DFT results

[r²SCAN] wurtzite AlN (P63mc), O on N's site next to Zr on Al's site, charge -1, Cs symmetry, atom: the defect's O, with 3 Al and 1 Zr as neighbours: single-atom (Einstein) wavenumber (stiffest axis, with all other atoms held) = 719 cm-1, single-atom (Einstein) wavenumber (middle axis, with all other atoms held) = 580 cm-1, single-atom (Einstein) wavenumber (softest axis, with all other atoms held) = 450 cm-1